Simulation summary

r2SCAN with half a core hole gives an O atom (of a hydroxyl; neighbours Ga at 1.98 Å (which has 5 O), In at 2.21 Å (5 O), In at 2.54 Å (6 O); H at 0.975 Å; 0.98 Å from the defect) at interstitial H (charge +1; as a hydroxyl; nearest metals Ga at 2.5 Å, In at 2.7 Å, In at 2.8 Å, Ga at 3.1 Å and In at 3.1 Å) in InGaZnO4 with an amorphous structure (convolved with a 1 eV broadening function, energies calibrated on the observed peak of ZnO) (remark: not checked against measurements; a learned potential made the glass) a X-ray absorption cross-section σ at O K-edge peak 1 of 2 of 1.44 Mb and an O K-edge absorption cross section at the 2nd of 2 peaks of 0.55 Mb.